First-principles data

MgV4O8 (Pm, no. 6) by r²SCAN+U → volume 10.6 Å³ per atom
KPuO2 (R-3m, no. 166) by r²SCAN+U → volume 17.5 Å³ per atom
La2Ir3Pd2B4 (Fmmm, no. 69) by r2SCAN → volume 14.7 Å³ per atom
Bi2MgTiO6 (P21/c) by r2SCAN → volume 12.1 Å³ per atom
MgZr2Au2 (P4/mbm, no. 127) by r2SCAN → volume 20.5 Å³ per atom
ordered HfGe0.5Si0.5 (Amm2, no. 38) by r2SCAN → volume 17.4 Å³ per atom
Sr3La (P63/mmc) by r2SCAN → volume 50.9 Å³ per atom
Ni3IrGe4 (Pm) by r2SCAN → volume 13.9 Å³ per atom